Task: estimate the r2SCANh result for ordered FrNa1.5Li0.5P (space group Pm) (remark: doubtful: it includes the strain energy of another functional's geometry).
Answer: energy of mixing from FrNa2P and FrLi2P in the Pmmn structure 26.26 meV/atom